Computed values

- TiTaAlN(11-20) in P-6m2, 6.0 Å slab: r2SCAN+SOC density of electronic states g(E) within roughly 0.2 eV on either side of the Fermi level 0.559 states/eV per atom
- Sn3Si4Ge7 in Imm2: r2SCAN unit cell dimension a 4.086 Å, b-axis lattice constant 4.086 Å, c-axis length 40.70 Å
- diniobium carbide in Pnnm: r2SCAN volume per atom 14.0 Å3/atom
- Mg2Sn2GeO8 in C2/m: rigid-ion Morse (force field) volume per atom 11.8 Å3/atom
- barium vanadium sulfide(0 1 0) in Cmc21, 11.4 Å slab: PBEsol work function 3.45 eV
- CaAu2Al in Pnma, (100) surface, 7.5 Å film: PET-OMat-S (machine-learned potential) surface energy σ 1.00 J/m2
- Y2CrFe3Co2C2 in Fmmm: PBEsol net magnetic moment μ 0.44 μB per atom
- Ti3Rh2In3 in P-62m, neutral antisite titanium on the indium sublattice (Ti_In), 24-atom supercell, referenced to the pure elements: PBEsol formation enthalpy 0.78 eV
- TiTaSi in P4/nmm: PBEsol formation energy from the elements -0.63 eV/atom
- Au5AgGa in P4/mmm, neutral silver vacancy defect (Vac_Ag), 28-atom supercell, referenced to the pure elements: r2SCAN formation enthalpy 0.62 eV
- NbTe4 in C2/c, Bi substituting for Nb, 1 in 6: PBEsol unit cell dimension a 9.188 Å, b-axis lattice constant 9.217 Å, c-axis length 6.974 Å, mean dopant-site bond length (CN = 8) 3.133 Å, relative change in mean atomic volume 3.085 %
- Pd2Ag2Al in I4/mmm: HSE06 (remark: doubtful: it includes the strain energy of another functional's geometry) formation energy from the elements -0.60 eV/atom
- Nb2W2O11 in R-3m: rVV10 (remark: without LO-TO splitting) highest optical phonon frequency at Γ 1005 cm^-1
- Ta6Cr5Mn in Immm, (001) surface, 6.5 Å film: HSE06 work function 4.60 eV
- Hg5ZnTe6 in P3m1, neutral Hg vacancy (site 5 of 5), 48-atom cell, from the pure elements: TM (remark: doubtful: it includes the strain energy of another functional's geometry) formation enthalpy 1.37 eV
- Ti2InS in R3m, neutral oxygen at an interstitial site (O_i), 28-atom supercell, referenced to the pure elements: HSE06 (remark: doubtful: it includes the strain energy of another functional's geometry) formation enthalpy -2.84 eV
- weberite-type Gd3TaO7 in C2221: PBEsol unit cell dimension a 7.539 Å, b-axis lattice constant 10.56 Å, c-axis length 7.485 Å
- Nb6Zn7 in R-3m, tungsten dopant on a niobium site (W_Nb) (15-fold site), 1 in every 24 substituted: PBEsol density of electronic states g(E) within roughly 0.4 eV on either side of the Fermi level 0.654 states/eV per atom
- KCuSiC in P4mm: MS2 effective mass of electrons 0.40 m0
- V7Ru in Im-3m, neutral ruthenium vacancy defect (Va_Ru), 32-site supercell, μ_Ru at the Ru-rich limit: r2SCAN formation enthalpy 4.62 eV
- Ca6ZnAl in I4/mmm: r2SCAN volume per atom 33.9 Å3/atom
- SrMg7Al5 in Cm, neutral helium at an interstitial site (He_i), 26-atom supercell, referenced to the pure elements: HSE06 (remark: doubtful: it includes the strain energy of another functional's geometry) formation enthalpy 1.85 eV
- Sr2ZrAlO6 in Fm-3m, neutral Sr vacancy, 30-atom cell: r2SCAN average outward displacement of the defect's nearest neighbors 0.057 Å, largest host-atom relaxation distance 0.102 Å
- InAl4N2P3(11-20) in R3m, 3.6 Å slab: SG4 valence band maximum below the vacuum level 5.42 eV